{"formula": "tetragonal CuHg2InSe4", "sg": "I-4", "xc": "SevenNet-l3i5 (machine-learned potential)", "bulk modulus B [GPa]": 48}